[r2SCAN on HSE06 geometries] alpha-quartz silicon(IV) oxide (P3₂21, no. 154), Hᵢ-P_{Si}, charge +1, spin 1/2, about C1 symmetry, nucleus: Si with 4 O at 1.59 to 1.68 Å, 2.83 Å from the atom with the most spin (remark: this charge is never the stable one): net spin on the atom (in its Voronoi cell) = 0.001 electrons
[PBEsol (partly with r2SCAN force constants) + T-matrix and Boltzmann transport] bixbyite diindium trioxide, F_{O} center, [defect] = 1×10²⁰ cm⁻³, q = +1, ignoring scattering from mobile carriers (remark: the same calculation in r2SCAN missed its lab check on dopants that give free carriers; the defect's scattering is probably a little low; the change in the bonds probably reaches beyond the atoms calculated): lattice thermal conductivity at 200 K = 21.2 W/(m K), lattice thermal conductivity at 400 K = 9.02 W/(m K), lattice thermal conductivity at 600 K = 5.99 W/(m K)
[r²SCAN] nickel monosilicide (NiSi) (Pnma, no. 62), Ir_{Si} center (remark: not checked against measurements): formation energy relative to that of Ir's most stable site (extreme Ni-rich limit, where a native defect costs no energy) = 1.38 eV, formation energy relative to that of Ir's most stable site (extreme Si-rich limit, where a native defect costs no energy) = 5.59 eV, formation energy relative to that of Ir's most stable site (chemical potentials midway between their two extremes) = 3.48 eV
[LAK on r2SCAN geometries] amorphous-phase InGaZnO₄, O atom (bonded to 3 In and 1 Zn; 3.35 Å from the defect) at interstitial H (charge -1; as H on metal; nearest metals Zn at 1.6 Å, Zn at 1.7 Å, Zn at 3.0 Å, Ga at 3.1 Å and Zn at 3.2 Å) (remark: such values missed their lab check; a learned potential made the glass; usually not the lowest form at this charge): quadrupole coupling C_Q of ¹⁷O = 2.51 MHz